{"formula": "junction between Al0.75Ga0.25As and In0.0625Ga0.9375As, pseudomorphic on GaAs(001)", "xc": "HSE06+SOC", "electron barrier from the first layer into the second [eV]": -0.310, "hole barrier from the first layer into the second [eV]": -0.460, "theoretical first layer's gap [eV]": 1.961, "theoretical second layer's gap [eV]": 1.191}
{"formula": "LaInO3/SrZrO3 on PrScO3(001)", "xc": "a dielectric-dependent hybrid+SOC", "hole barrier from the first layer into the second [eV]": 0.709, "theoretical first layer's gap [eV]": 4.899, "theoretical second layer's gap [eV]": 5.876}